Relaxed structures from a DFT study of Ar at the Σ3 (110) twist grain boundary in bcc Mo

They can include metastable forms and reference structures, such as a clean host or a free molecule. Learned potentials proposed many of the starting structures, and made any amorphous part.

A periodic cell (1 Ar and 155 Mo atoms), relaxed in r2SCAN with the first 24 atoms held:
156
Lattice="7.7178 5.4573 0 -7.7178 5.4573 0 -1.2939 -1.0299 29.1011" pbc="T T T"
Mo -3.859 4.106 0.008
Mo 3.859 4.106 0.008
Mo -3.859 6.834 0.008
Mo 3.859 6.834 0.008
Mo -1.278 2.285 0.075
Mo 1.276 3.164 0.08
Mo -1.278 5.014 0.075
Mo 6.44 5.014 0.075
Mo -6.442 5.892 0.08
Mo 1.276 5.893 0.08
Mo -1.278 7.742 0.075
Mo 1.276 8.621 0.08
Mo -3.873 1.317 26.81
Mo 1.288 2.204 26.816
Mo -3.873 4.046 26.81
Mo 3.845 4.046 26.81
Mo -6.43 4.932 26.816
Mo 1.288 4.933 26.816
Mo -3.873 6.774 26.81
Mo 1.288 7.661 26.816
Mo -1.293 0.379 26.88
Mo -1.293 3.108 26.88
Mo -1.293 5.836 26.88
Mo -1.293 8.565 26.88
Mo -0.002 1.37 2.284
Mo 2.572 2.286 2.269
Mo -2.575 3.189 2.269
Mo -0.002 4.1 2.282
Mo -5.145 5.013 2.269
Mo 2.573 5.014 2.27
Mo -2.577 5.917 2.269
Mo 5.141 5.918 2.269
Mo -0.002 6.828 2.283
Mo 2.572 7.743 2.27
Mo -2.576 8.646 2.27
Mo -0.003 9.556 2.282
Mo -1.292 2.293 4.494
Mo 1.285 3.196 4.495
Mo -3.863 4.109 4.49
Mo 3.855 4.109 4.489
Mo -1.292 5.021 4.497
Mo 6.426 5.021 4.496
Mo -6.435 5.925 4.494
Mo 1.283 5.925 4.494
Mo -3.863 6.836 4.49
Mo 3.856 6.838 4.491
Mo -1.291 7.751 4.495
Mo 1.284 8.654 4.496
Mo -0.006 1.388 6.721
Mo 2.569 2.295 6.722
Mo -2.583 3.209 6.724
Mo -0.007 4.117 6.72
Mo -5.147 5.025 6.726
Mo 2.57 5.027 6.723
Mo -2.58 5.94 6.719
Mo 5.137 5.939 6.72
Mo -0.006 6.846 6.723
Mo 2.567 7.753 6.721
Mo -2.582 8.665 6.72
Mo -0.006 9.575 6.721
Mo -1.293 2.309 8.95
Mo 1.278 3.216 8.942
Mo -3.868 4.125 8.943
Mo 3.85 4.125 8.949
Mo 6.424 5.035 8.945
Mo -6.442 5.942 8.948
Mo 1.279 5.945 8.944
Mo -1.295 7.766 8.948
Mo -1.301 5.035 8.951
Mo -3.87 6.848 8.954
Mo 3.854 6.86 8.956
Mo 1.284 8.674 8.951
Mo -0.008 1.408 11.157
Mo 2.565 2.314 11.162
Mo -2.581 3.213 11.193
Mo -0.006 4.146 11.152
Mo -5.16 5.046 11.193
Mo 2.565 5.05 11.165
Mo -2.586 5.948 11.177
Mo 5.13 5.944 11.163
Mo -0.009 6.867 11.159
Mo 2.562 7.772 11.181
Mo -2.585 8.67 11.163
Mo -0.013 9.59 11.164
Mo -1.31 2.375 13.332
Mo 1.294 3.277 13.332
Mo 6.393 5.027 13.337
Mo -3.879 4.115 13.437
Mo 3.846 4.112 13.405
Mo -1.291 5.076 13.373
Mo -6.447 5.954 13.351
Mo 1.27 5.968 13.376
Mo -3.877 6.846 13.432
Mo 3.851 6.832 13.442
Mo -1.295 7.788 13.367
Mo 1.263 8.685 13.398
Ar 0.022 1.332 15.561
Mo 2.598 3.097 15.741
Mo 0.003 4.048 15.68
Mo -2.601 4.913 15.744
Mo 5.103 4.871 15.736
Mo 2.56 5.791 15.743
Mo -0.011 6.747 15.684
Mo -2.594 7.625 15.732
Mo -0.039 9.423 15.706
Mo -2.654 2.201 15.764
Mo -5.139 3.04 15.761
Mo -5.075 5.735 15.767
Mo 3.847 3.992 17.949
Mo 1.264 4.914 17.944
Mo -1.294 8.537 17.945
Mo -1.314 0.35 17.983
Mo 1.287 2.186 17.984
Mo -1.313 3.1 17.98
Mo -3.869 3.991 17.987
Mo -6.437 4.888 17.976
Mo -1.304 5.829 17.955
Mo -3.875 6.72 17.96
Mo 3.85 6.718 17.962
Mo 1.279 7.622 17.96
Mo -0.012 1.274 20.17
Mo -2.588 2.192 20.188
Mo -5.158 3.09 20.176
Mo 2.556 3.09 20.156
Mo -0.017 4.013 20.171
Mo -2.581 4.918 20.177
Mo 5.141 4.917 20.16
Mo -5.153 5.814 20.183
Mo 2.56 5.817 20.168
Mo -0.013 6.733 20.172
Mo -2.583 7.646 20.168
Mo -0.009 9.453 20.172
Mo -1.293 0.375 22.403
Mo -3.866 1.281 22.396
Mo 1.271 2.189 22.398
Mo -1.295 3.104 22.41
Mo -3.868 4.015 22.404
Mo 3.85 4.016 22.409
Mo -6.444 4.918 22.404
Mo 1.277 4.915 22.396
Mo -1.296 5.832 22.406
Mo -3.87 6.75 22.395
Mo 1.274 7.646 22.402
Mo -1.298 8.563 22.402
Mo -0.01 1.295 24.62
Mo -2.578 2.196 24.622
Mo -5.154 3.111 24.609
Mo 2.565 3.113 24.608
Mo -7.729 4.025 24.623
Mo -0.009 4.023 24.622
Mo -2.579 4.929 24.62
Mo 5.139 4.926 24.619
Mo -5.155 5.844 24.611
Mo 2.561 5.845 24.614
Mo -0.01 6.752 24.618
Mo -2.576 7.652 24.625

A periodic cell (1 Ar and 155 Mo atoms), relaxed in r2SCAN with the first 24 atoms held:
156
Lattice="7.7178 5.4573 0 -7.7178 5.4573 0 -1.2939 -1.0299 29.1011" pbc="T T T"
Mo -3.859 4.106 0.008
Mo 3.859 4.106 0.008
Mo -3.859 6.834 0.008
Mo 3.859 6.834 0.008
Mo -1.278 2.285 0.075
Mo 1.276 3.164 0.08
Mo -1.278 5.014 0.075
Mo 6.44 5.014 0.075
Mo -6.442 5.892 0.08
Mo 1.276 5.893 0.08
Mo -1.278 7.742 0.075
Mo 1.276 8.621 0.08
Mo -3.873 1.317 26.81
Mo 1.288 2.204 26.816
Mo -3.873 4.046 26.81
Mo 3.845 4.046 26.81
Mo -6.43 4.932 26.816
Mo 1.288 4.933 26.816
Mo -3.873 6.774 26.81
Mo 1.288 7.661 26.816
Mo -1.293 0.379 26.88
Mo -1.293 3.108 26.88
Mo -1.293 5.836 26.88
Mo -1.293 8.565 26.88
Mo 0 1.363 2.285
Mo 2.575 2.277 2.271
Mo -2.575 3.183 2.273
Mo -0.001 4.091 2.283
Mo -5.143 5.005 2.273
Mo 2.575 5.008 2.272
Mo -2.572 5.912 2.266
Mo 5.144 5.912 2.271
Mo 0 6.82 2.286
Mo 2.572 7.733 2.267
Mo -2.575 8.638 2.272
Mo 0 9.55 2.284
Mo -1.287 2.277 4.5
Mo 1.286 3.183 4.495
Mo -3.861 4.095 4.48
Mo 3.857 4.095 4.489
Mo -1.292 5.004 4.502
Mo 6.429 5.007 4.496
Mo -6.434 5.914 4.499
Mo 1.287 5.912 4.496
Mo -3.863 6.819 4.496
Mo 3.861 6.829 4.497
Mo -1.29 7.736 4.497
Mo 1.29 8.644 4.5
Mo -0.003 1.368 6.727
Mo 2.577 2.285 6.716
Mo -2.573 3.187 6.742
Mo 0.001 4.102 6.719
Mo -5.15 5.006 6.743
Mo 2.57 5.005 6.725
Mo -2.579 5.916 6.727
Mo 5.136 5.909 6.713
Mo -0.003 6.825 6.722
Mo 2.574 7.735 6.728
Mo -2.576 8.645 6.722
Mo -0.005 9.548 6.717
Mo -1.316 2.289 8.916
Mo 1.296 3.201 8.942
Mo 3.855 4.098 8.944
Mo 6.413 4.991 8.935
Mo -6.412 5.908 8.915
Mo 1.29 5.927 8.948
Mo -1.297 7.727 8.949
Mo -3.864 4.1 8.953
Mo -1.284 5.016 8.959
Mo -3.865 6.827 8.957
Mo 3.857 6.828 8.956
Mo 1.278 8.639 8.957
Mo 2.62 2.305 11.185
Mo -2.615 3.221 11.169
Mo -0.01 4.142 11.178
Mo -5.117 4.987 11.173
Mo 2.583 5.026 11.182
Mo -2.574 5.925 11.185
Mo 5.087 5.893 11.184
Mo -0.004 6.832 11.17
Mo 2.566 7.733 11.186
Mo -2.593 8.63 11.184
Mo 0.002 9.523 11.176
Ar -0.037 1.359 11.347
Mo -1.284 2.336 13.392
Mo 1.319 3.219 13.419
Mo -1.271 5.033 13.379
Mo 6.395 4.991 13.424
Mo -6.425 5.881 13.409
Mo 1.284 5.922 13.397
Mo -3.862 6.802 13.45
Mo 3.856 6.826 13.446
Mo -1.286 7.744 13.391
Mo 1.267 8.635 13.386
Mo -3.862 4.083 13.462
Mo 3.855 4.085 13.471
Mo -0.001 1.313 15.69
Mo -2.578 2.208 15.732
Mo -0.006 4.04 15.695
Mo -2.583 4.947 15.745
Mo -5.146 5.828 15.743
Mo -0.004 6.77 15.694
Mo 0 9.497 15.698
Mo -5.142 3.088 15.753
Mo 2.581 3.1 15.768
Mo 5.133 4.94 15.759
Mo 2.579 5.83 15.765
Mo -2.587 7.665 15.758
Mo -1.289 0.389 17.949
Mo 1.281 2.206 17.949
Mo -1.292 3.113 17.946
Mo -6.434 4.939 17.948
Mo -3.861 4.022 17.951
Mo 3.856 4.023 17.965
Mo 1.277 4.937 17.951
Mo -1.289 5.842 17.951
Mo 3.854 6.748 17.965
Mo -3.858 6.754 17.966
Mo 1.281 7.666 17.952
Mo -1.286 8.573 17.952
Mo -0.006 1.298 20.163
Mo -2.575 2.211 20.169
Mo -5.151 3.116 20.17
Mo 2.565 3.115 20.172
Mo -0.005 4.027 20.164
Mo -2.574 4.937 20.171
Mo 5.145 4.937 20.173
Mo -5.15 5.842 20.168
Mo 2.568 5.843 20.17
Mo -0.006 6.756 20.165
Mo -2.575 7.667 20.171
Mo -0.006 9.484 20.165
Mo -1.291 0.389 22.404
Mo -3.863 1.302 22.398
Mo 1.278 2.205 22.398
Mo -1.29 3.117 22.404
Mo -3.863 4.03 22.398
Mo 3.855 4.03 22.398
Mo -6.44 4.934 22.398
Mo 1.277 4.934 22.4
Mo -1.291 5.846 22.404
Mo -3.863 6.759 22.399
Mo 1.278 7.662 22.397
Mo -1.29 8.575 22.406
Mo -0.008 1.303 24.62
Mo -2.575 2.206 24.619
Mo -5.152 3.12 24.608
Mo 2.565 3.121 24.609
Mo -7.725 4.031 24.619
Mo -0.008 4.032 24.619
Mo -2.576 4.934 24.619
Mo 5.142 4.934 24.62
Mo -5.153 5.849 24.608
Mo 2.566 5.85 24.607
Mo -0.008 6.76 24.621
Mo -2.576 7.663 24.619

A slab (1 Ar and 156 Mo atoms), relaxed in r2SCAN with the first 24 atoms held:
157
Lattice="7.7178 5.4573 0 -7.7178 5.4573 0 0 0 39.62" pbc="T T F"
Mo 1.286 2.173 17.513
Mo -3.873 4.019 17.513
Mo 3.845 4.019 17.513
Mo -6.432 4.901 17.513
Mo 1.286 4.902 17.513
Mo -3.873 6.747 17.513
Mo 3.845 6.748 17.513
Mo 1.286 7.63 17.513
Mo -1.294 3.096 17.575
Mo -1.294 5.824 17.575
Mo 6.424 5.825 17.575
Mo -1.294 8.553 17.575
Mo 2.565 3.096 19.814
Mo -5.153 5.824 19.814
Mo 2.565 5.825 19.814
Mo 2.565 8.553 19.814
Mo -0.017 2.171 19.882
Mo -2.57 4.021 19.882
Mo 5.148 4.021 19.882
Mo -0.017 4.9 19.882
Mo -2.57 6.75 19.882
Mo 5.148 6.75 19.882
Mo -0.017 7.628 19.882
Mo -0.017 10.357 19.882
Mo -0.008 1.278 6.501
Mo -2.579 2.185 6.501
Mo 2.565 3.096 6.501
Mo -0.008 4.007 6.501
Mo -2.579 4.913 6.501
Mo 5.138 4.913 6.501
Mo -5.152 5.825 6.501
Mo 2.565 5.824 6.501
Mo -0.008 6.736 6.501
Mo -2.579 7.642 6.501
Mo 2.565 8.553 6.501
Mo -0.008 9.464 6.501
Mo 1.279 2.186 8.619
Mo -1.294 3.096 8.621
Mo -3.866 4.005 8.619
Mo 3.852 4.005 8.619
Mo -6.439 4.915 8.619
Mo 1.279 4.915 8.619
Mo -1.294 5.825 8.621
Mo 6.424 5.824 8.621
Mo -3.866 6.734 8.619
Mo 3.852 6.734 8.619
Mo 1.279 7.644 8.619
Mo -1.294 8.553 8.621
Mo -0.008 1.276 10.858
Mo -2.579 2.187 10.858
Mo 2.565 3.096 10.859
Mo -0.008 4.005 10.858
Mo -2.579 4.915 10.858
Mo 5.139 4.915 10.858
Mo -5.152 5.825 10.859
Mo 2.565 5.824 10.859
Mo -0.008 6.734 10.858
Mo -2.579 7.644 10.858
Mo 2.565 8.553 10.859
Mo -0.008 9.462 10.858
Mo 1.277 2.183 13.091
Mo -1.293 3.096 13.097
Mo -3.864 4.008 13.091
Mo 3.853 4.008 13.091
Mo -6.44 4.912 13.091
Mo 1.277 4.912 13.091
Mo -1.294 5.825 13.097
Mo 6.424 5.824 13.097
Mo -3.864 6.737 13.091
Mo 3.853 6.737 13.091
Mo 1.277 7.641 13.091
Mo -1.294 8.553 13.097
Mo -0.009 1.279 15.316
Mo -2.578 2.184 15.316
Mo 2.565 3.096 15.305
Mo -0.009 4.008 15.316
Mo -2.578 4.913 15.316
Mo 5.139 4.913 15.316
Mo -5.152 5.825 15.305
Mo 2.565 5.825 15.305
Mo -0.009 6.736 15.316
Mo -2.578 7.641 15.316
Mo 2.565 8.553 15.304
Mo -0.009 9.465 15.316
Mo 1.281 1.279 22.078
Mo -1.294 3.096 22.089
Mo 1.281 4.008 22.078
Mo -3.868 4.913 22.077
Mo 3.849 4.913 22.078
Mo -1.294 5.825 22.089
Mo 6.424 5.825 22.089
Mo 1.281 6.737 22.078
Mo -3.868 7.641 22.078
Mo 3.849 7.641 22.078
Mo -1.294 8.553 22.089
Mo 1.281 9.465 22.078
Mo -0.006 2.184 24.305
Mo 2.565 3.096 24.299
Mo -2.581 4.008 24.305
Mo 5.136 4.008 24.305
Mo -0.006 4.913 24.305
Mo -5.152 5.825 24.299
Mo 2.565 5.825 24.299
Mo -2.581 6.737 24.305
Mo 5.136 6.737 24.305
Mo -0.006 7.641 24.305
Mo 2.565 8.553 24.299
Mo -0.006 10.37 24.305
Mo 1.281 1.276 26.534
Mo -1.294 3.096 26.534
Mo 1.281 4.005 26.534
Mo -3.868 4.916 26.534
Mo 3.85 4.916 26.534
Mo -1.294 5.825 26.534
Mo 6.424 5.825 26.534
Mo 1.281 6.734 26.534
Mo -3.868 7.645 26.534
Mo 3.85 7.645 26.534
Mo -1.294 8.554 26.534
Mo 1.281 9.462 26.534
Mo -0.008 2.186 28.764
Mo 2.565 3.096 28.762
Mo -2.579 4.006 28.764
Mo 5.138 4.006 28.764
Mo -0.008 4.915 28.764
Mo -5.152 5.825 28.762
Mo 2.565 5.825 28.762
Mo -2.579 6.735 28.764
Mo 5.138 6.735 28.763
Mo -0.008 7.644 28.764
Mo 2.565 8.553 28.762
Mo -0.008 10.372 28.764
Mo 1.279 1.277 31.005
Mo -1.294 3.096 31.005
Mo 1.279 4.006 31.006
Mo -3.866 4.915 31.005
Mo 3.852 4.915 31.007
Mo -1.294 5.825 31.005
Mo 6.424 5.825 31.005
Mo 1.279 6.735 31.006
Mo -3.866 7.644 31.006
Mo 3.852 7.644 31.006
Mo -1.293 8.553 31.006
Mo 1.279 9.463 31.006
Mo -0.007 2.186 33.133
Mo 2.565 3.096 33.132
Mo -2.579 4.007 33.133
Mo 5.137 4.007 33.132
Mo -0.007 4.913 33.13
Mo -5.153 5.825 33.133
Mo 2.566 5.825 33.133
Mo -2.581 6.735 33.13
Mo 5.138 6.736 33.132
Mo -0.007 7.643 33.136
Mo 2.567 8.554 33.131
Mo -0.007 10.374 33.13
Ar 0.047 7.701 37.039

A slab (1 Ar and 156 Mo atoms), relaxed in r2SCAN with the first 24 atoms held:
157
Lattice="7.7178 5.4573 0 -7.7178 5.4573 0 0 0 39.62" pbc="T T F"
Mo 1.286 2.173 17.513
Mo -3.873 4.019 17.513
Mo 3.845 4.019 17.513
Mo -6.432 4.901 17.513
Mo 1.286 4.902 17.513
Mo -3.873 6.747 17.513
Mo 3.845 6.748 17.513
Mo 1.286 7.63 17.513
Mo -1.294 3.096 17.575
Mo -1.294 5.824 17.575
Mo 6.424 5.825 17.575
Mo -1.294 8.553 17.575
Mo 2.565 3.096 19.814
Mo -5.153 5.824 19.814
Mo 2.565 5.825 19.814
Mo 2.565 8.553 19.814
Mo -0.017 2.171 19.882
Mo -2.57 4.021 19.882
Mo 5.148 4.021 19.882
Mo -0.017 4.9 19.882
Mo -2.57 6.75 19.882
Mo 5.148 6.75 19.882
Mo -0.017 7.628 19.882
Mo -0.017 10.357 19.882
Mo -0.008 1.278 6.501
Mo -2.579 2.185 6.501
Mo 2.565 3.096 6.501
Mo -0.008 4.007 6.501
Mo -2.579 4.914 6.501
Mo 5.138 4.913 6.501
Mo -5.152 5.825 6.501
Mo 2.565 5.824 6.501
Mo -0.008 6.736 6.501
Mo -2.579 7.642 6.501
Mo 2.565 8.553 6.501
Mo -0.008 9.464 6.501
Mo 1.279 2.186 8.619
Mo -1.293 3.096 8.621
Mo -3.866 4.005 8.619
Mo 3.852 4.005 8.619
Mo -6.439 4.915 8.619
Mo 1.279 4.915 8.619
Mo -1.293 5.825 8.621
Mo 6.424 5.824 8.621
Mo -3.866 6.734 8.619
Mo 3.852 6.734 8.619
Mo 1.279 7.644 8.619
Mo -1.293 8.553 8.621
Mo -0.008 1.276 10.858
Mo -2.579 2.187 10.858
Mo 2.565 3.096 10.859
Mo -0.008 4.005 10.858
Mo -2.579 4.915 10.858
Mo 5.139 4.915 10.858
Mo -5.152 5.825 10.859
Mo 2.565 5.824 10.859
Mo -0.008 6.734 10.858
Mo -2.579 7.644 10.858
Mo 2.565 8.553 10.859
Mo -0.008 9.462 10.858
Mo 1.277 2.183 13.091
Mo -1.293 3.096 13.097
Mo -3.864 4.008 13.091
Mo 3.853 4.008 13.091
Mo -6.44 4.912 13.091
Mo 1.277 4.912 13.091
Mo -1.293 5.825 13.097
Mo 6.424 5.824 13.097
Mo -3.864 6.737 13.091
Mo 3.853 6.737 13.091
Mo 1.277 7.641 13.091
Mo -1.293 8.553 13.097
Mo -0.009 1.279 15.316
Mo -2.578 2.184 15.316
Mo 2.565 3.096 15.305
Mo -0.009 4.008 15.316
Mo -2.578 4.913 15.316
Mo 5.14 4.913 15.316
Mo -5.152 5.825 15.305
Mo 2.565 5.825 15.305
Mo -0.009 6.736 15.316
Mo -2.578 7.641 15.316
Mo 2.565 8.553 15.304
Mo -0.009 9.465 15.316
Mo 1.281 1.279 22.078
Mo -1.293 3.096 22.089
Mo 1.281 4.008 22.078
Mo -3.868 4.913 22.077
Mo 3.85 4.912 22.078
Mo -1.294 5.824 22.089
Mo 6.424 5.825 22.089
Mo 1.281 6.737 22.078
Mo -3.868 7.641 22.078
Mo 3.85 7.641 22.078
Mo -1.293 8.553 22.089
Mo 1.281 9.465 22.078
Mo -0.005 2.183 24.305
Mo 2.566 3.096 24.299
Mo -2.581 4.008 24.305
Mo 5.137 4.008 24.305
Mo -0.005 4.912 24.305
Mo -5.152 5.824 24.299
Mo 2.566 5.824 24.299
Mo -2.581 6.737 24.305
Mo 5.137 6.737 24.305
Mo -0.005 7.641 24.305
Mo 2.566 8.553 24.299
Mo -0.005 10.369 24.305
Mo 1.281 1.276 26.534
Mo -1.293 3.095 26.534
Mo 1.281 4.004 26.534
Mo -3.867 4.916 26.534
Mo 3.85 4.915 26.534
Mo -1.293 5.824 26.534
Mo 6.425 5.824 26.534
Mo 1.281 6.733 26.534
Mo -3.867 7.644 26.534
Mo 3.85 7.644 26.534
Mo -1.293 8.553 26.534
Mo 1.281 9.461 26.534
Mo -0.007 2.185 28.764
Mo 2.566 3.095 28.762
Mo -2.579 4.005 28.764
Mo 5.139 4.005 28.764
Mo -0.007 4.914 28.764
Mo -5.152 5.824 28.762
Mo 2.566 5.824 28.762
Mo -2.579 6.734 28.764
Mo 5.139 6.734 28.763
Mo -0.007 7.643 28.764
Mo 2.566 8.553 28.762
Mo -0.007 10.372 28.764
Mo 1.28 1.276 31.007
Mo -1.293 3.095 31.006
Mo 1.28 4.005 31.006
Mo -3.866 4.915 31.006
Mo 3.852 4.914 31.006
Mo -1.293 5.824 31.005
Mo 6.425 5.824 31.006
Mo 1.279 6.733 31.005
Mo -3.866 7.643 31.006
Mo 3.852 7.643 31.006
Mo -1.293 8.552 31.005
Mo 1.28 9.462 31.006
Mo -0.007 2.185 33.133
Mo 2.566 3.097 33.131
Mo -2.578 4.005 33.132
Mo 5.138 4.005 33.133
Mo -0.006 4.913 33.132
Mo -5.151 5.824 33.136
Mo 2.566 5.823 33.133
Mo -2.578 6.735 33.13
Mo 5.138 6.734 33.132
Mo -0.006 7.642 33.133
Mo 2.566 8.55 33.13
Mo -0.008 10.37 33.13
Ar -5.087 5.54 37.033

A slab (1 Ar and 156 Mo atoms), relaxed in r2SCAN with the first 24 atoms held:
157
Lattice="7.7178 5.4573 0 -7.7178 5.4573 0 0 0 39.62" pbc="T T F"
Mo 1.286 2.173 17.513
Mo -3.873 4.019 17.513
Mo 3.845 4.019 17.513
Mo -6.432 4.901 17.513
Mo 1.286 4.902 17.513
Mo -3.873 6.747 17.513
Mo 3.845 6.748 17.513
Mo 1.286 7.63 17.513
Mo -1.294 3.096 17.575
Mo -1.294 5.824 17.575
Mo 6.424 5.825 17.575
Mo -1.294 8.553 17.575
Mo 2.565 3.096 19.814
Mo -5.153 5.824 19.814
Mo 2.565 5.825 19.814
Mo 2.565 8.553 19.814
Mo -0.017 2.171 19.882
Mo -2.57 4.021 19.882
Mo 5.148 4.021 19.882
Mo -0.017 4.9 19.882
Mo -2.57 6.75 19.882
Mo 5.148 6.75 19.882
Mo -0.017 7.628 19.882
Mo -0.017 10.357 19.882
Mo -0.008 1.278 6.501
Mo -2.579 2.185 6.501
Mo 2.565 3.096 6.501
Mo -0.008 4.007 6.501
Mo -2.579 4.914 6.501
Mo 5.138 4.913 6.501
Mo -5.152 5.825 6.501
Mo 2.565 5.824 6.501
Mo -0.008 6.736 6.501
Mo -2.579 7.642 6.501
Mo 2.565 8.553 6.501
Mo -0.008 9.464 6.501
Mo 1.279 2.186 8.619
Mo -1.293 3.096 8.621
Mo -3.866 4.005 8.619
Mo 3.852 4.005 8.619
Mo -6.439 4.915 8.619
Mo 1.279 4.915 8.619
Mo -1.293 5.825 8.621
Mo 6.424 5.824 8.621
Mo -3.866 6.734 8.619
Mo 3.852 6.734 8.619
Mo 1.279 7.644 8.619
Mo -1.293 8.553 8.621
Mo -0.008 1.276 10.858
Mo -2.579 2.187 10.858
Mo 2.565 3.096 10.859
Mo -0.008 4.005 10.858
Mo -2.579 4.915 10.858
Mo 5.139 4.915 10.858
Mo -5.152 5.825 10.859
Mo 2.565 5.824 10.859
Mo -0.008 6.734 10.858
Mo -2.579 7.644 10.858
Mo 2.565 8.553 10.859
Mo -0.008 9.463 10.858
Mo 1.277 2.183 13.091
Mo -1.293 3.096 13.097
Mo -3.864 4.008 13.091
Mo 3.853 4.008 13.091
Mo -6.44 4.912 13.091
Mo 1.277 4.912 13.091
Mo -1.293 5.825 13.097
Mo 6.424 5.824 13.097
Mo -3.864 6.737 13.091
Mo 3.853 6.737 13.091
Mo 1.277 7.641 13.091
Mo -1.293 8.553 13.097
Mo -0.009 1.279 15.316
Mo -2.578 2.184 15.316
Mo 2.565 3.096 15.305
Mo -0.009 4.008 15.316
Mo -2.578 4.913 15.316
Mo 5.14 4.913 15.316
Mo -5.152 5.825 15.305
Mo 2.565 5.825 15.305
Mo -0.009 6.736 15.316
Mo -2.578 7.641 15.316
Mo 2.565 8.553 15.304
Mo -0.009 9.465 15.316
Mo 1.281 1.279 22.078
Mo -1.293 3.096 22.089
Mo 1.281 4.008 22.078
Mo -3.868 4.913 22.077
Mo 3.849 4.913 22.078
Mo -1.294 5.825 22.089
Mo 6.424 5.825 22.089
Mo 1.281 6.737 22.078
Mo -3.868 7.641 22.077
Mo 3.849 7.641 22.078
Mo -1.294 8.553 22.089
Mo 1.281 9.465 22.078
Mo -0.006 2.184 24.305
Mo 2.566 3.096 24.299
Mo -2.581 4.008 24.305
Mo 5.136 4.008 24.305
Mo -0.006 4.912 24.305
Mo -5.152 5.825 24.299
Mo 2.565 5.825 24.299
Mo -2.581 6.737 24.305
Mo 5.136 6.737 24.305
Mo -0.006 7.641 24.305
Mo 2.566 8.553 24.299
Mo -0.005 10.37 24.305
Mo 1.281 1.276 26.534
Mo -1.293 3.096 26.534
Mo 1.281 4.005 26.534
Mo -3.868 4.916 26.534
Mo 3.85 4.916 26.534
Mo -1.293 5.825 26.534
Mo 6.424 5.825 26.534
Mo 1.281 6.733 26.534
Mo -3.868 7.645 26.534
Mo 3.85 7.644 26.534
Mo -1.293 8.553 26.534
Mo 1.281 9.462 26.534
Mo -0.007 2.186 28.764
Mo 2.566 3.096 28.762
Mo -2.579 4.006 28.763
Mo 5.139 4.006 28.764
Mo -0.007 4.915 28.763
Mo -5.152 5.825 28.762
Mo 2.566 5.824 28.762
Mo -2.579 6.735 28.763
Mo 5.139 6.735 28.764
Mo -0.008 7.643 28.763
Mo 2.566 8.553 28.762
Mo -0.007 10.372 28.764
Mo 1.279 1.277 31.006
Mo -1.293 3.096 31.005
Mo 1.28 4.005 31.006
Mo -3.866 4.915 31.006
Mo 3.852 4.915 31.006
Mo -1.293 5.825 31.006
Mo 6.424 5.825 31.004
Mo 1.279 6.734 31.006
Mo -3.866 7.644 31.007
Mo 3.852 7.644 31.005
Mo -1.293 8.553 31.005
Mo 1.279 9.463 31.005
Mo -0.009 2.185 33.13
Mo 2.566 3.096 33.137
Mo -2.58 4.006 33.131
Mo 5.14 4.007 33.13
Mo -0.007 4.915 33.132
Mo -5.152 5.823 33.13
Mo 2.565 5.827 33.13
Mo -2.579 6.735 33.132
Mo 5.138 6.735 33.133
Mo -0.007 7.643 33.131
Mo 2.566 8.553 33.133
Mo -0.006 10.372 33.133
Ar 2.565 3.102 37.006
